When Sb2TeSe2 (R3m) is calculated with r2SCAN+rVV10 and r2SCAN, the mean longitudinal polar phonon is 18 meV.
We ran r²SCAN on infinite-layer CaCuO2 and found that its mean on site force constant (Ca) is 114 N/m, its mean on site force constant (Cu) is 240 N/m and its mean on site force constant (O) is 148 N/m.
We ran r2SCAN+U on MgNiSi2O6 (C2/c) (at a temperature of 600 K) and found that its lattice thermal conductivity is 6.2 W/(m K), its isotopically pure lattice thermal conductivity is 6.3 W/(m K), its lattice thermal conductivity in 100 nm grains is 4.9 W/(m K), its lattice thermal diffusivity is 1.7 mm²/s, its isochoric heat capacity is 3.60 MJ/(m³ K) and its heat capacity weighted anharmonic linewidth percent of frequency is 2.3.
When MgBe2As2 (P-3m1) is calculated with r²SCAN, the electronic permittivity is 9.40, the ionic permittivity is 8.48, the refractive index is 3.07, the birefringence is 0.017, the reflectance below the gap is 0.258 and the electronic polarisability is 14.0 Å³ per formula unit.
When ZrVO4 (C2/m) is calculated with r2SCAN+U, the highest phonon frequency is 1000 cm-1, the highest longitudinal phonon frequency at gamma is 1000 cm-1, the mean phonon frequency is 381 cm-1, the Debye temperature of the mean phonon frequency is 730 K, the widest phonon gap is 79 cm-1 and the zero point energy is 70.8 meV/atom.
We ran HSE06 + spin-orbit coupling on p-type carriers in Ge3Te2Se (Pmmn) and found that its Seebeck coefficient at 900 K (doping 1e+18 per cm³) is 151 μV/K, its Seebeck coefficient at 900 K (doping 1e+19 per cm³) is 305 μV/K, its Seebeck coefficient at 900 K (doping 1e+20 per cm³) is 210 μV/K and its Seebeck coefficient at 900 K (doping 1e+21 per cm³) is 93 μV/K.
When β-AgGaO2 is calculated with r²SCAN, the largest longitudinal e is 0.55 C/m², the size of hydrostatic d is 1.2 pC/N, the largest longitudinal g is 184 mV m/N, the largest thickness coupling k2 is 2.3 %, the largest shear thickness coupling k2 is 9.8 % and the largest clamped film e31f is 0.89 C/m².
We ran r²SCAN on HfMnSi (Pnma) and found that its mean phonon frequency (Hf) is 126 cm-1, its mean phonon frequency (Mn) is 217 cm-1 and its mean phonon frequency (Si) is 336 cm-1.
We ran HSE06 + spin-orbit coupling on negative charge carriers (e⁻) in MgTe2O5 (Pbcn) and found that its Seebeck coefficient at 900 K (doping 1e+18 per cm³) is -699 μV/K, its Seebeck coefficient at 900 K (doping 1e+19 per cm³) is -501 μV/K, its Seebeck coefficient at 900 K (doping 1e+20 per cm³) is -306 μV/K and its Seebeck coefficient at 900 K (doping 1e+21 per cm³) is -130 μV/K.
We ran r2SCAN and HSE06 on Gd2TiO5 (P21/c) and found that its static permittivity is 14.
When BaGeO3 (P2_12_12_1) is calculated with r²SCAN, the rms displacement along one axis at 298 K (Ba) is 0.103 Å, the rms displacement along one axis at 298 K (Ge) is 0.087 Å and the rms displacement along one axis at 298 K (O) is 0.117 Å.
When CaTa2O6 (P-31m) is calculated with r²SCAN (remark: has imaginary modes), the most imaginary phonon frequency is -30 cm-1 and the highest phonon frequency is 761 cm-1.
When Ni3Sn-type Mn3Sn (at a temperature of 300 K) is calculated with r²SCAN (remark: metallic, and in good metals electrons carry most of the heat; the lattice part leaves out scattering by electrons, so may be too high), the lattice thermal conductivity (a) is 4.9 W/(m K), the lattice thermal conductivity (b) is 4.9 W/(m K) and the lattice thermal conductivity (c) is 6.7 W/(m K).
When alpha-Ce2S3 (at a temperature of 600 K) is calculated with r²SCAN, the frequency below which heat is carried (50%) is 51 cm-1 and the frequency below which heat is carried (90%) is 127 cm-1.
When InGe2NbO8 (I-4m2) is calculated with r²SCAN, the static permittivity is 16.
When molysite (FeCl3) (R-3) is calculated with HSE06, the electronic permittivity is 4.04, the refractive index is 2.01, the birefringence is 0.277, the reflectance below the gap is 0.113 and the electronic polarisability is 11.1 Å³ per formula unit.